First-principles data

| formula | space group | case | method | remark | result |
|---|---|---|---|---|---|
| clean C54 TiSi$_{2}$(001) surface | - | O atom (in OH; bonded to H, and to Si and Ti of the surface; donating an H bond to O) of reacted H2O2 (split into OH (on Ti) and OH (on Si and Ti)), at a coverage of 0.64/nm² | RPBE ΔSCF on r2SCAN+rVV10 geometries | not checked against measurements; the thin slab distorts; the surface is metastable, as it has a lower form; other products may be lower | vacuum-referenced O 1s binding-energy shift ΔE$_{b}$ (adsorbate-free work function φ added) from O attached to H and O in gaseous H$_{2}$O$_{2}$ -4.98 eV |
| wurtzite ZnO | P63mc | In on Zn's site next to Sn on Zn's site, charge +1, atom: O with 2 Zn at 1.97 to 1.99 Å, 1 In at 2.12 Å and 1 Sn at 2.20 Å, 2.1 Å from the defect | HSE06 ΔSCF on r2SCAN geometries | such values missed their lab check | O 1s XPS chemical shift relative to the defect-free host 0.04 eV |
| clean (110) surface of tungsten | - | O atom (in C8H10O2Ru; bonded to C, and to 2 W of the surface) of reacted tricarbonyl(2,3-dimethylbutadiene)ruthenium (split into C8H10O2Ru (on W) and CO (on W)), at a coverage of 0.88/nm² | RPBE ΔSCF on r2SCAN+rVV10 geometries | not checked against measurements; other products may be lower | O 1s core-electron binding energy shift (ΔCEBE) relative to O attached to C in an isolated Ru(dmbd)(CO)$_{3}$ molecule, after adding the adsorbate-free slab's work function -3.01 eV |
| bare TiN(100) surface | - | O atom (bonded to Ti of the surface) of the adsorbed product of the step RuO4 → RuO3* + O*, at a coverage of 0.86/nm² | RPBE ΔSCF on r2SCAN+rVV10 geometries | not checked against measurements; may be in another magnetic state; the product may have lower forms | O 1s binding energy shift relative to O bonded to Ru in gas-phase RuO$_{4}$ (work function of the adsorbate-free surface added) -7.75 eV |
| monoclinic HfO$_{2}$($\bar{1}$11) hydroxylated to 2.3 bridged and 2.3 terminal OH groups/nm² | - | O atom (in C4H10O3P; bonded to H and P; donating an H bond to O) of reacted BuPO3H2 (split into C4H10O3P (on Hf) and H (on O)), at a coverage of 0.76/nm² | PBEsol ΔSCF on r2SCAN+rVV10 geometries | not checked against measurements; other products may be lower | core-level O 1s binding-energy shift (relative to O bonded to H and P in gaseous BuPO3H2) -1.71 eV |
| clean (111) surface of platinum | - | O atom (in C8H10O2Ru; bonded to C; one of 2 alike) of the adsorbed product of the step Ru(dmbd)(CO)3 → Ru(dmbd)(CO)2* + CO* (dmbd = 2,3-dimethylbutadiene), at a coverage of 0.94/nm² | RPBE ΔSCF on r2SCAN+rVV10 geometries | not checked against measurements; the program warned about the relaxation's electronic state; the product may have lower forms | O 1s core-electron binding energy shift (ΔCEBE) relative to O attached to C in an isolated Ru(dmbd)(CO)$_{3}$ molecule, after adding the adsorbate-free slab's work function -2.42 eV |
| amorphous indium gallium zinc oxide with an atomic ratio of In:Ga:Zn = 1:2:1 | - | random atom, pristine | r2SCAN ΔSCF | not checked against measurements; a learned potential made the glass | E$_{b}$(O 1s, highest of 32 sites) − E$_{b}$(O 1s, defect-free film mean) 0.93 eV; site-to-site variation (1σ) in the O 1s core-level shift across 32 sites 0.43 eV; chemical shift of the O 1s binding energy with respect to its average in the defect-free film, averaged over the 3 O atoms bound to 2 Ga and 1 Zn 0.05 eV; chemical shift of the O 1s binding energy with respect to its average in the defect-free film, averaged over the 4 O atoms bound to 2 In and 1 Ga -0.31 eV; mean O 1s core-level binding-energy shift over the 4 sites bonded to 2 In, 1 Ga and 1 Zn (relative to the O mean in the defect-free film) -0.02 eV; chemical shift of the O 1s binding energy with respect to its average in the defect-free film, averaged over the 5 O atoms bound to 1 In and 2 Ga 0.28 eV |
| InGaZnO4 | P2/m | interstitial O, Ga and Zn ordered in rows, charge -2, atom: O with 1 Ga at 1.87 Å, 3 Zn at 1.97 to 2.19 Å and 1 O at 2.42 Å, part of the defect | PBEsol ΔSCF on r2SCAN geometries | such values missed their lab check | O 1s core-level binding energy shift relative to the average over O sites in the perfect crystal -2.03 eV |
| hydroxylated α-cristobalite SiO$_{2}$(101) (single silanols, 4.9 OH/nm²) | - | O atom (in a molecule with no bond to the surface; bonded to C; accepting 2 H bonds from O) of intact adsorbed acetic acid, at a coverage of 0.61/nm² | HSE06 ΔSCF on r2SCAN+rVV10 geometries | not checked against measurements | O 1s BE shift (reference: O attached to C in AcOH vapor) 0.09 eV |
| orthorhombic-phase (100) HfO$_{2}$ on top of a-SiO$_{2}$ | - | added O atom (bonded to 1 O at 1.42 Å and 1 Si at 1.68 Å with an angle of 105°; 1.3 Å into the amorphous SiO2 from the interface) at interstitial O (charge 0; 1.3 Å into the amorphous SiO2 from the interface) in a stack | HSE06 ΔSCF | atoms' shifts narrowly missed their lab check; one small model of the interface; includes this model's interface dipole | core-level O 1s binding-energy shift (relative to the mean line inside the orthorhombic HfO2 without the defect) 2.77 eV |
| monoclinic ZrO2(010) between TiN(001) electrodes with 5.5 more O per nm² | - | O atom (bonded to 3 Zr at 2.08 to 2.16 Å; 4.2 Å into the monoclinic ZrO2(010) from the electrode's outer plane) in a stack | r2SCAN ΔSCF | atoms' shifts narrowly missed their lab check; one small model of the interface; the shift's zero is unsure by a few tenths of an eV | O 1s peak shift towards higher binding energy from the average position in monoclinic ZrO$_{2}$(010) at 3 to 5.5 Å from the metal surface -0.32 eV |
| SiO$_{2}$/strained-Si$_{0.75}$Ge$_{0.25}$(001) (in-plane lattice constant of Si) | - | O atom (bonded to 2 Si at 1.64 to 1.65 Å with an angle of 152°; 1.5 Å from the defect's centre; 1.0 Å into the amorphous SiO2 from the interface) at a Ge vacancy (charge 0; 0.5 Å into the Si0.75Ge0.25 from the interface) in a stack | r2SCAN ΔSCF on HSE06 geometries | atoms' shifts narrowly missed their lab check; one small model of the interface; the alloy is an ordered stand-in; atoms move off their sites | E$_{B}$(O 1s, with defect) − E$_{B}$(O 1s, same atom without defect) 0.21 eV |
| monoclinic HfO2(010) between TiN(001) electrodes with 3.7 more O per nm² | - | O atom (bonded to 2 Hf at 1.98 to 2.00 Å and 1 La at 2.21 Å; bonded to the added La; 2.4 Å into the monoclinic HfO2(010) from the electrode's outer plane) at La on Ti's site (0.5 Å outside the electrode's outer plane) in a stack | r2SCAN ΔSCF | atoms' shifts narrowly missed their lab check; one small model of the interface | E$_{B}$(O 1s, with defect) − E$_{B}$(O 1s, same atom without defect) 0.02 eV |
| film of Hf$_{0.5}$Zr$_{0.5}$O$_{2}$ on SiO$_{2}$-covered Si(001) | - | O atom (bonded to 1 Si at 1.62 Å and 2 Hf at 2.08 to 2.28 Å; 0.5 Å into the amorphous SiO2 from the SiO2/Hf0.5Zr0.5O2 interface nearest the channel's lower face) in a stack | PBEsol ΔSCF on HSE06 geometries | atoms' shifts narrowly missed their lab check; one small model of the interface | O 1s core-level shift relative to the mean binding energy inside the amorphous SiO$_{2}$ on the channel's top face -0.21 eV; O 1s initial-state shift with respect to the average binding energy in the interior of the amorphous SiO$_{2}$ on top of the channel 0.41 eV; O 1s final-state shift vs. the mean peak position inside the a-SiO$_{2}$ on the channel's top face -0.62 eV |
| α-Al2O3 | R-3c | F on O's site, charge +1, atom: O with 4 Al at 1.87 to 1.96 Å, 2.6 Å from the defect | HSE06 ΔSCF on r2SCAN geometries | such values missed their lab check | O 1s XPS chemical shift relative to the defect-free host 0.63 eV |
| HfZrO4 | Pc | Ge on Hf's site, polar orthorhombic phase, Hf and Zr in alternate (001) planes, charge -2, atom: O with 2 Zr at 2.06 to 2.18 Å, 1 Hf at 2.07 Å and 1 Ge at 2.66 Å, 2.7 Å from the defect | r2SCAN ΔSCF | such values missed their lab check | O 1s binding energy shift with respect to the corresponding site in the pristine bulk -1.00 eV; O 1s core-level binding energy shift relative to the average over O sites in the perfect crystal -0.78 eV; initial-state O 1s binding-energy shift with respect to the corresponding site in the pristine crystal -0.85 eV; final-state relaxation contribution to the O 1s BE shift from the perfect-lattice value at the same site -0.15 eV |
| clean c-TaN(100) with a distorted structure | - | O atom (in OH; bonded to H, and to Ta of the surface) of reacted acetic acid (split into C2H3O (on Ta) and OH (on Ta)), at a coverage of 0.65/nm² | PBEsol ΔSCF on r2SCAN+rVV10 geometries | not checked against measurements; the thin slab distorts; the surface is metastable, as it has a lower form; the slab is probably too thin, so it may be 0.4 eV off; other products may be lower | O 1s CLS with the bare substrate's work function added, vs. gaseous AcOH (O site bonded to H and C) -5.29 eV |
| amorphous Si3N4 with 4.3 F and 4.3 NH per nm² | - | O atom (in OH; bonded to H, and to Si of the surface; accepting an H bond from N) of reacted H2O (split into OH (on Si) and H (on N)), at a coverage of 0.86/nm² | PBEsol ΔSCF on r2SCAN+rVV10 geometries | not checked against measurements; one small patch, and a learned potential made the glass; the surface is metastable, as it has a lower form; other products may be lower | ΔBE(O 1s) vs. gas-phase H$_{2}$O (reference O bonded to 2 H) -1.30 eV |
| indium zinc oxide (amorphous, 2 In per 1 Zn) | - | O atom (neighbours Zn at 1.99 Å (which has 4 O), In at 2.10 Å (5 O), In at 2.15 Å (5 O)), quenched sample no. 1, free of defects | HSE06 ΔSCF on r2SCAN geometries | not checked against measurements; a learned potential made the glass | ΔE$_{B}$(O 1s) with respect to the pristine-film O average -0.03 eV |
| all-amorphous Al$_{2}$O$_{3}$-on-InGaZnO$_{4}$ stack | - | O atom (bonded to 1 Al at 1.81 Å and 2 In at 2.02 to 2.15 Å; 1.9 Å into the amorphous InGaZnO4 from the interface) in a stack | HSE06 ΔSCF | atoms' shifts narrowly missed their lab check; one small model of the interface | core-level shift (CLS) of O 1s from its mean binding energy at interior sites of the amorphous InGaZnO$_{4}$ -1.10 eV |
| amorphous In-Ga-Zn oxide (In:Ga:Zn = 2:1:3) | - | O atom (neighbours Ga at 1.93 Å (which has 4 O), Zn at 1.97 Å (4 O), Ga at 2.01 Å (5 O), Zn at 2.19 Å (5 O)), defect-free, quenched sample 2 | HSE06 ΔSCF on r2SCAN geometries | not checked against measurements; a learned potential made the glass | ΔE$_{B}$(O 1s) with respect to the pristine-film O average 0.49 eV |
| amorphous Ga-Zn oxide (Ga:Zn = 1:1) | - | O atom (neighbours Ga at 1.83 Å (which has 4 O), Ga at 1.91 Å (3 O), Zn at 1.95 Å (4 O); 2.62 Å from the defect) at interstitial H (charge -1; as H on metal; nearest metals Ga at 1.6 Å, Zn at 2.4 Å, Ga at 3.0 Å, Ga at 3.2 Å and Zn at 3.3 Å) | LAK ΔSCF on r2SCAN geometries | not checked against measurements; a learned potential made the glass; usually not the lowest form at this charge; without the cell's charged background, about 0.2 eV higher per unit of positive charge | ΔE$_{B}$(O 1s) with respect to the pristine-film O average 0.07 eV |
| amorphous indium gallium zinc oxide with an atomic ratio of In:Ga:Zn = 2:3:1 | - | O atom (neighbours In at 2.04 Å (which has 5 O), In at 2.08 Å (6 O), In at 2.11 Å (6 O); 2.63 Å from the defect) at interstitial H (charge -1; as H on metal; nearest metals In at 1.8 Å, In at 2.1 Å, Ga at 2.9 Å, In at 3.0 Å and Ga at 3.4 Å) | r2SCAN ΔSCF | not checked against measurements; a learned potential made the glass; usually not the lowest form at this charge; without the cell's charged background, about 0.2 eV higher per unit of positive charge | ΔE$_{B}$(O 1s) with respect to the pristine-film O average -0.87 eV |
| amorphous Ga2O3 | - | O atom (of a hydroxyl; neighbours Ga at 1.88 Å (which has 4 O), Ga at 2.08 Å (5 O); H at 0.977 Å; 0.98 Å from the defect) at interstitial H (charge +1; as a hydroxyl; nearest metals Ga at 2.4 Å, Ga at 2.5 Å, Ga at 2.5 Å, Ga at 2.7 Å and Ga at 2.8 Å) | LAK ΔSCF on r2SCAN geometries | a learned potential made the glass; without the cell's charged background, about 0.2 eV higher per unit of positive charge | ΔE$_{B}$(O 1s) with respect to the pristine-film O average 1.02 eV |
| clean ($\bar{1}$11)-oriented monoclinic ZrO$_{2}$ surface | - | O atom (in HO2; bonded to O, and to 2 Zr of the surface) of reacted H2O2 (split into HO2 (on Zr) and H (on O)), at a coverage of 0.75/nm² | HSE06 ΔSCF on r2SCAN+rVV10 geometries | not checked against measurements; other products may be lower; less sure, as electrons probably drifted into a level that the hole pulls down | O 1s core-level shift (CLS) referenced to the O with H and O as bonded neighbors in isolated gas-phase H$_{2}$O$_{2}$ -3.57 eV |
| HfO$_{2}$/SiO$_{2}$:N/Si(001) | - | O atom (bonded to 2 Si at 1.62 Å with an angle of 127°; 2.7 Å into the amorphous SiO2 from the SiO2/HfO2 interface nearest the channel's lower face) in a stack | r2SCAN ΔSCF on HSE06 geometries | atoms' shifts narrowly missed their lab check; one small model of the interface | O 1s core-level shift relative to the mean binding energy inside the amorphous SiO$_{2}$ on the channel's top face 0.62 eV |
| amorphous Al2O3 on monolayer MoS2 | - | O atom (bonded to 2 Al at 1.71 to 1.72 Å with an angle of 116°; 1.4 Å into the amorphous Al2O3 from the interface) in a stack | HSE06 ΔSCF on HSE06+D3(BJ) geometries | atoms' shifts narrowly missed their lab check; one small model of the interface | core-level shift (CLS) of O 1s from its mean binding energy at interior sites of the amorphous Al$_{2}$O$_{3}$ -0.82 eV |
| bare anatase TiO2(101) | - | O atom (bonded to Mo, and to Ti of the surface) of intact adsorbed MoO2Cl2, coverage 0.86 per nm² | PBEsol ΔSCF on r2SCAN+rVV10 geometries | not checked against measurements; partly dissociated, with a bond stretched by over 18% | O 1s BE shift (reference: O attached to Mo in MoO$_{2}$Cl$_{2}$ vapor) -2.11 eV |
| indium gallium oxide (amorphous, 1 In per 5 Ga) | - | O atom (of those within 4 Å) whose 1s level changes most at an O vacancy holding one H (charge -1; with two electrons trapped on metals) | r2SCAN ΔSCF | not checked against measurements; a learned potential made the glass; without the cell's charged background, about 0.2 eV higher per unit of positive charge; some sites include a lasting rearrangement of the glass; most sites are probably less stable than at charge +1 | ΔE$_{B}$(O 1s) relative to the O average in the defect-free film (mean of 6 sites) -0.46 eV; XPS binding-energy shift of O 1s from the oxygen average in the defect-free film (lowest value among 6 sites) -0.90 eV; E$_{b}$(O 1s, highest of 6 sites) − E$_{b}$(O 1s, defect-free film mean) 0.14 eV |
| amorphous indium gallium zinc oxide with an atomic ratio of In:Ga:Zn = 3:1:1 | - | O atom (of those within 4 Å) whose 1s level changes most at an O vacancy holding two H (charge 0) | r2SCAN ΔSCF | not checked against measurements; a learned potential made the glass | ΔE$_{B}$(O 1s) relative to the O average in the defect-free film (mean of 4 sites) 0.11 eV; XPS binding-energy shift of O 1s from the oxygen average in the defect-free film (lowest value among 4 sites) -0.50 eV; E$_{b}$(O 1s, highest of 4 sites) − E$_{b}$(O 1s, defect-free film mean) 0.85 eV; site-to-site variation (1σ) in the O 1s core-level shift across 4 sites 0.56 eV |
| tetragonal SrTiO3 | I4/mcm | Hf on Ti's site, charge 0, atom: O with 1 Ti at 1.93 Å, 1 Hf at 2.03 Å and 4 Sr at 2.65 to 2.95 Å, 2.0 Å from the defect | PBEsol ΔSCF on r2SCAN geometries | such values missed their lab check | O 1s binding energy shift with respect to the corresponding site in the pristine bulk 0.14 eV; O 1s core-level binding energy shift relative to the average over O sites in the perfect crystal 0.15 eV |
| amorphous Al2O3 on ZnO(11-20) | - | O atom (bonded to 3 Al at 1.82 to 1.89 Å; 1.9 Å into the amorphous Al2O3 from the interface) in a stack | PBEsol ΔSCF on HSE06 geometries | atoms' shifts narrowly missed their lab check; one small model of the interface; includes this model's interface dipole | O 1s core-level shift with respect to the mean binding energy in the ZnO interior 0.42 eV; initial-state component of the oxygen 1s chemical shift from the mean peak position inside the ZnO -0.67 eV; final-state term of ΔE$_{B}$(O 1s) relative to the mean line in the ZnO interior 1.09 eV |